Within HSE06 on r²SCAN geometries, a Zn atom (bonded to 4 O at 1.94 to 2.05 Å) in non-crystalline InGaZnO4 formed by cooling at 3 kelvin per picosecond (quenched sample no. 8, free of defects) (remark: such values missed their lab check; a learned potential made the glass) is found to have a ⁶⁷Zn NMR quadrupolar coupling parameter C_Q of 19.3 MHz.